## Mg₃Hg (R32), r²SCAN geometry
r2SCAN results
average Fermi velocity: 7.38 ×10⁵ m/s

## loss of one Cl atom from adsorbed BHCl to the Ru(0001) surface, leaving BH* and Cl*
harmonic transition-state theory on RPBE//rev-vdW-DF2 results
lg(k_fwd/s⁻¹) at 200 °C: 8.0
lg(k_fwd/s⁻¹) at 300 °C: 8.8
lg(k_fwd/s⁻¹) at 400 °C: 9.4
log10 of the reverse rate constant in s⁻¹ at 300 °C, per site at unit coverages: 5.1